Calculated properties

Formula, Space group, Case, expt., Functional, Remark, Theoretical bandgap energy [eV]
triclinic Ti4Te5, P-1, non-spin-polarized, -, r²SCAN+rVV10, -, 0.00
cubic Hf3Ni3As4, I-43d, -, -, r²SCAN+rVV10, -, 1.03
triclinic TlRuO4, P1, -, -, r2SCAN, -, 0.00
monoclinic SrB2O3(OH)2, P2/c, -, -, HSE06, -, 6.91
B3NO6, P1, -, -, r2SCAN, -, 1.68
tetragonal Cs2ZnGe4S10, I-4, -, -, HSE06, -, 3.78
orthorhombic Ca3Fe2B4C4AsP, Aea2, -, -, PBEsol, -, 0.00
rhombohedral Mg2Sc3TiS8, R-3m, -, -, HSE06, -, 1.73
K3MoO5, I4/m, -, -, HSE06, -, 3.31
RbNbO3, R-3, -, -, r2SCAN, -, 4.38
orthorhombic CuSi2, Cmcm, -, -, r2SCAN, -, 0.00
double perovskite Ca2ScNbO6, -, -, -, HSE06, -, 4.91
monoclinic Li5AsO, P2_1/m, -, -, HSE06, -, 2.08
SiB2O5, R32, -, -, HSE06, -, 7.78
Ti6IrCu, F4132, -, -, r2SCAN, -, 0.00
hexagonal lithium bismuthide (Li3Bi), P6_3/mmc, -, Li3Bi (Fm-3m): band gap 0.7 eV (thermal gap), r²SCAN+rVV10, -, 0.73
monoclinic ScTi4P5, C2/c, -, -, r²SCAN+rVV10, -, 0.00
monoclinic Sr2RhO5, P2_1/c, -, -, HSE06, -, 1.59
SiO2, Pnma, -, SiO2 (phase not stated): band gap 9.0 eV (300 K), HSE06, -, 7.45
SiS, C2/c, -, -, HSE06, -, 1.67
NaScGeS4, Pnma, -, -, DD-RSH-CAM with spin-orbit coupling, -, 3.19
Ga3Br5, P1, -, -, r²SCAN+rVV10, -, 2.37
tetragonal HfV6Rh, P4/nmm, -, -, r2SCAN, -, 0.00
tetragonal ErFeC, P4_2/mmc, -, -, r2SCAN, 4f levels left out, 0.00
K2Pt3TiI6Cl6, C2/m, start: HSE06, -, GW (G0W0@HSE06), -, 2.31
hexagonal CuFeSc2O5, P-6m2, -, -, HSE06, -, 1.98
triclinic PdTe6O13, P-1, non-spin-polarized, -, HSE06+D3, -, 2.30
monoclinic ZnCo3Fe7GeO16, Cm, -, -, r²SCAN+U, -, 0.92
orthorhombic Li6Ni2MnSc2VMo4O16, P222, -, -, HSE06, -, 2.82
RbK2LiGe2Si2, Pnma, -, -, HSE06, -, 1.86
LiAsF6, R-3, -, -, HSE06, -, 8.38
rhombohedral SrMgZr2N4, R-3m, -, -, HSE06, -, 1.49